DFT (r2SCAN) predicts that a Ga atom (bonded to 4 O at 1.80 to 1.96 Å) in low-density amorphous InGaZnO$_{4}$ (5.53 g/cm³) (melt-quench model no. 3, without defects) (remark: such values missed their lab check; a learned potential made the glass) has a C_Q(⁷¹Ga) of 17.6 MHz and a η (EFG) of 0.72.
LAK on r2SCAN geometries gives a Ga atom (bonded to 4 O at 1.82 to 1.94 Å) in a-In–Ga–Zn–O with cation ratio In:Ga:Zn = 2:3:1 (melt-quench model no. 2, without defects) (remark: such values missed their lab check; a learned potential made the glass) a C_Q(⁷¹Ga) of -26.3 MHz.
DFT (r2SCAN) gives a Ga atom (bonded to 5 O; 3.27 Å from the defect) at interstitial H (charge -1; as a hydroxyl; nearest metals In at 2.4 Å, In at 2.5 Å, In at 2.6 Å, Ga at 2.8 Å and In at 3.1 Å) in a-InGaO (In:Ga = 2:1) (remark: such values missed their lab check; a learned potential made the glass; the structure isn't a minimum in HSE06; it may ionize in a larger cell; metals trap two of the electrons, and in HSE06 such forms are almost never as stable as charge +1) a C_Q(⁷¹Ga) of 25.8 MHz and a η (EFG) of 0.10.
LAK on r2SCAN geometries predicts that a Ga atom (bonded to 5 O at 1.86 to 2.24 Å) in amorphous Ga$_{2}$O$_{3}$ (melt-quench model no. 2, without defects) (remark: such values missed their lab check; a learned potential made the glass) has a C_Q(⁷¹Ga) of 10.5 MHz.
DFT (r2SCAN) predicts that a Ga atom (bonded to 4 O; 3.86 Å from the defect) at interstitial H (charge -1; as H on metal; nearest metals Zn at 1.8 Å, In at 1.9 Å, Zn at 2.8 Å, Ga at 3.0 Å and Zn at 3.2 Å) in a-In–Ga–Zn–O with cation ratio In:Ga:Zn = 1:2:1 (remark: such values missed their lab check; a learned potential made the glass; usually not the lowest form at this charge; includes a lasting rearrangement of the glass; the sign means little, as η is near 1) has a C_Q(⁷¹Ga) of 11.3 MHz and a η (EFG) of 0.96.
HSE06 on r2SCAN geometries gives a Ga atom (bonded to 4 O; 3.40 Å from the defect) at an O vacancy (charge +2; the missing O was bonded to 1 In and 2 Ga; nearest metals In at 2.2 Å, Ga at 3.0 Å, Ga at 3.0 Å, Zn at 3.1 Å and Ga at 3.4 Å) in a-In–Ga–Zn–O with cation ratio In:Ga:Zn = 1:1:2 (remark: such values missed their lab check; a learned potential made the glass) a C_Q(⁷¹Ga) of 6.3 MHz.
DFT (r2SCAN) predicts that a Ga atom (bonded to 4 O; 3.43 Å from the defect) at an O vacancy (charge +2; the missing O was bonded to 2 In, 1 Ga and 1 Zn; nearest metals In at 2.2 Å, Ga at 2.3 Å, In at 2.3 Å, Zn at 2.9 Å and Zn at 3.4 Å) in a-In–Ga–Zn–O with cation ratio In:Ga:Zn = 2:1:3 (remark: such values missed their lab check; a learned potential made the glass; includes a lasting rearrangement of the glass; the sign means little, as η is near 1) has a C_Q(⁷¹Ga) of -17.5 MHz and a η (EFG) of 0.91.
DFT (r2SCAN) predicts that a Ga atom (bonded to 4 O; to 5 O without the defect; 3.62 Å from the defect) at an O vacancy (charge 0; the missing O was bonded to 4 In; nearest metals In at 1.8 Å, In at 2.2 Å, In at 2.3 Å, In at 2.4 Å and Ga at 3.6 Å) in a-InGaO (In:Ga = 3:1) (remark: such values missed their lab check; a learned potential made the glass) has a C_Q(⁷¹Ga) of 18.5 MHz and a η (EFG) of 0.22.